First-principles data

InAlO3 (R3c, #161) | SevenNet-l3i5 (machine-learned potential) | V/N: 10.6 Å3/atom